First-principles data

PBEsol predicts that Hg3Cd5S5Se3 (P3m1) has a formation energy per atom of -0.46 eV/atom.
HSE06 gives monoclinic Li<sub>5</sub>CuO<sub>4</sub> (C2/m, No. 12) ((100) in-plane biaxial strain of -1.5%) (remark: without LO-TO splitting) an ω<sub>max</sub>(Γ) of 664 1/cm.
GAM gives hexagonal RbAgTe (P6<sub>3</sub>/mmc, No. 194) a θ<sub>D</sub> from elastic constants of 150.9 K.
r²SCAN gives LiZrPtTl (F-43m) a formation energy per atom of -0.66 eV/atom.
PBEsol gives tetragonal SrHgIn<sub>2</sub>Ge (I4mm, No. 107) ((110) in-plane biaxial strain of -0.8%) a unit cell dimension a of 4.719 Å, a lattice constant c of 11.59 Å, a theoretical density of 7.602 g cm⁻³, a ⟨d<sub>NN</sub>⟩ of 2.875 Å, a distance from indium to the closest atom in its first coordination shell of 2.831 Å and a largest In–ligand distance in the first coordination shell of 2.876 Å.
WC gives triclinic Cd<sub>5</sub>STe<sub>2</sub>Se<sub>2</sub> (P1, No. 1) (remark: doubtful: it includes the strain energy of another functional's geometry) an E<sub>mix</sub> (ref. Cd<sub>5</sub>STe<sub>4</sub> and Cd<sub>5</sub>SSe<sub>4</sub>, both I-4) of 5.243 meV per atom.
r²SCAN predicts that full-Heusler NbRu<sub>2</sub>Ga has a theoretical density of 10.38 g cm⁻³, a ⟨d<sub>NN</sub>⟩ of 2.666 Å, a unit cell dimension a of 6.157 Å and a ⟨d<sub>NN</sub>⟩ (Nb site, 8-fold coordination) of 2.666 Å.
r²SCAN gives Ta3NbAs4P4 (P1) an average bond length from Ta to its 11 closest atoms of 2.799 Å.
HSE06 predicts that rhombohedral Hg<sub>4</sub>BeS<sub>4</sub>Se (R3m, No. 160) has a conduction-band effective mass of 0.09 m₀.
revTPSS gives Ti2VC3 (P-3m1) an average volume per atom of 9.6 Å³ per atom.
HSEsol gives CoBiTe (Pmn21) a DOS near E<sub>F</sub> (about ±0.2 eV) of 0.234 states/eV per atom.
PET-OMAD-S (machine-learned potential) predicts that TiMo2 (Fmmm) has a polycrystalline shear modulus in the Voigt-Reuss-Hill approximation of 60.04 GPa, an E<sub>VRH</sub> of 163.3 GPa, a Poisson's ratio (Hill) of 0.360, a longitudinal sound speed in the polycrystalline material of 5.642 km/s, a speed of sound (shear waves, polycrystal) of 2.637 km/s and a θ<sub>D</sub> from elastic constants of 355.5 K.
r²SCAN gives monoclinic Cs<sub>3</sub>La<sub>3</sub>S<sub>3</sub>Te<sub>2</sub>Se (Cm, No. 8) an average volume per atom of 36.9 Å³ per atom.
GFN1-xTB (tight binding) gives trigonal WSSe (P-3m1, No. 164) ((0001) in-plane biaxial strain of -0.8%) an E(ε) − E(0) of 1.618 meV per atom and a mean in-plane normal stress in the tension-positive convention of -1.822 GPa.
PBEsol predicts that tetragonal Ba<sub>2</sub>CaLaSb<sub>2</sub> (P-4m2, No. 115) has a lowest optical phonon frequency at Γ (imaginary shown as negative) of 24.97 1/cm.
vdW-DF2 gives trigonal Mo<sub>3</sub>TiC<sub>2</sub>Ge<sub>2</sub> (P3m1, No. 156) (lattice fixed to that of Nb<sub>3</sub>TiC<sub>2</sub>Ge<sub>2</sub>) (remark: doubtful) a DOS near E<sub>F</sub> (about ±0.2 eV) of 0.545 states/eV per atom.
PBEsol predicts that orthorhombic Y<sub>2</sub>SiGe<sub>3</sub> (C222<sub>1</sub>, No. 20) has a DOS near E<sub>F</sub> (about ±0.4 eV) of 0.361 states/eV per atom, a highest zone-center phonon frequency of the computed cell of 341.2 1/cm and an E<sub>mix</sub> (ref. YSi<sub>2</sub> and YGe<sub>2</sub>, both I41/amd) of 14.40 meV per atom.
PBEsol predicts that rhombohedral B<sub>5</sub>P<sub>3</sub>AsSb (R3m, No. 160) has a formation energy per atom of -0.10 eV/atom.
SevenNet-l3i5+D3(BJ) (machine-learned potential) predicts that triclinic In<sub>6</sub>Te<sub>3</sub>Se<sub>2</sub>S (P1, No. 1) has a formation energy per atom of -0.38 eV/atom.
HSE06 predicts that cubic K<sub>2</sub>LiSb (F-43m, No. 216) has a lowest optical phonon frequency at Γ (imaginary shown as negative) of 89.03 1/cm.
vdW-DF-cx gives cubic Y<sub>3</sub>AlN (Pm-3m, No. 221) an average volume per atom of 21.4 Å³ per atom.
LDA gives monoclinic Na<sub>2</sub>HgSiSeTe<sub>3</sub> (Cm, No. 8) a formation energy per atom of -0.45 eV/atom.
PBEsol gives orthorhombic LaMoN<sub>3</sub> (Pmc2<sub>1</sub>, No. 26) (-1.6% [010] uniaxial strain) an average volume per atom of 12.7 Å³ per atom.
PET-MAD-S 1.6 (machine-learned potential) gives tetragonal cupric oxide (CuO) (P4<sub>2</sub>/mmc, No. 131) (-2.4% [100] uniaxial strain) a lowest optical phonon frequency at Γ (imaginary shown as negative) of 167.1 1/cm.
MGGAC predicts that trigonal LuIn<sub>6</sub>GaN<sub>8</sub> (P3m1, No. 156) has a calculated electronic band gap of 0.67 eV.
PBEsol predicts that trigonal Hg<sub>2</sub>Mg<sub>4</sub>S<sub>3</sub>Se<sub>3</sub> (P3m1, No. 156) (remark: without LO-TO splitting) has an ω<sub>max</sub>(Γ) of 375 1/cm.
PBEsol predicts that tetragonal In<sub>4</sub>BiSb<sub>3</sub> (I4mm, No. 107) (remark: doubtful: it relaxed to a cell whose proportions differ from the given one's by over 8%) has a lowest optical phonon frequency at Γ (imaginary shown as negative) of 32.44 1/cm.
SCAN predicts that tetragonal ZrTi<sub>2</sub>Ga<sub>4</sub> (I4/mmm, No. 139) has a DOS near E<sub>F</sub> (about ±0.2 eV) of 0.613 states/eV per atom.
PET-OMat-S (machine-learned potential) predicts that trigonal GaAlPSb (P3m1, No. 156) has a bulk modulus B of 58 GPa.
HISS predicts that orthorhombic SrSiAsP (I2<sub>1</sub>2<sub>1</sub>2<sub>1</sub>, No. 24) has a hole eff. mass (directional harmonic avg.) of 0.353 m₀, a polycrystalline shear modulus in the Voigt-Reuss-Hill approximation of 24.26 GPa, an E<sub>VRH</sub> of 63.80 GPa, a highest zone-center phonon frequency of the computed cell of 506.6 1/cm, an E<sub>mix</sub> (ref. SrSiAs<sub>2</sub> and SrSiP<sub>2</sub>, both I-42d) of 6.533 meV per atom and a Poisson's ratio (Hill) of 0.315.
HSE06 gives tetragonal CsRb<sub>3</sub>Te<sub>2</sub> (P-4m2, No. 115) a calculated minimum direct band gap of 2.616 eV.
SOGGA predicts that tetragonal Ti<sub>5</sub>S<sub>4</sub> (I4/m, No. 87) has a DOS near E<sub>F</sub> (about ±0.4 eV) of 0.712 states/eV per atom.